With r²SCAN+rVV10, we obtain for recoil-free γ-ray resonance absorption by antimony-121 in Mg1 Na1 Sb1 Se3 (space group P21/m, monoclinic) a Sb isomer shift δ (vs. InSb) of -8.12 mm/s, an eQV_zz(Sb) of -0.70 mm/s, an electric field gradient Vzz at Sb of 1.60 ×10²¹ V/m² and an antimony electric field gradient (EFG) asymmetry parameter of 0.54.
With r²SCAN, we obtain for the 121Sb Mössbauer spectrum of RhSbP (space group P21/c) a Sb isomer shift δ (vs. InSb) of -0.28 mm/s, an eQV_zz(Sb) of 4.31 mm/s, an electric field gradient Vzz at Sb of 9.83 ×10²¹ V/m² and an antimony electric field gradient (EFG) asymmetry parameter of 0.97.